Calculated properties

Calculations on Ba2Si3O8 (P21) with r²SCAN+D3(BJ)-ATM (remark: doubtful) yield a hole effective mass (harmonic mean over directions) of 5.212 m_0. With mBJ, we obtain for ordered Ba0.25Ca0.75O3 (C2) a hole effective mass (harmonic mean over directions) of 3.711 m_0.